Simulation summary

We ran r2SCAN meta-GGA on La3Au8Sn3 (space group C2/m) and found that its Drude plasma energy ħΩ_p is 3.26 eV, its √⟨v_F²⟩ is 4.97 ×10⁵ m/s, its ρλ is 24.5 ×10⁻¹⁶ Ω m², its ħω_p,min is 2.92 eV, its largest intraband plasma frequency is 3.58 eV and its ρλ along the most favorable axis is 20.3 ×10⁻¹⁶ Ω m².